According to PBE, TiSi2-type TiGe2 has an energy relative to the Immm phase of -148.7 meV/atom.